First-principles data

AlB₃As₄(112̄0) slab (R3m, #160), thickness t = 7.0 Å
functional: r²SCAN+SOC
remark: doubtful: it includes the strain energy of another functional's geometry
surface energy: 0.91 J/m²

V₂CoNi₂Si₄ (P3m1, #156), Vac_Si⁰ defect (next to 1 Co, 3 Ni and 6 Si), supercell size: 36 atoms, reference: pure elements
functional: DFT-PBEsol
energy of formation: 2.41 eV

MoNi₂Si₂ (P4/mbm, #127), V_Si⁰ defect, simulation box of 30 atoms
functional: r²SCAN+rVV10
near-Fermi-level density of states (DOS, window half-width ≈ 0.4 eV): 0.526 states/eV per atom

YAgAl (P-6m2), (11-20) surface, 9.1 Å film
functional: DFT-r2SCAN
remark: doubtful: the cells may differ in a second way, such as a distortion that only some of them made, so their differences needn't come from the stated change
slab thickness between the outermost nuclei: 7.165 angstrom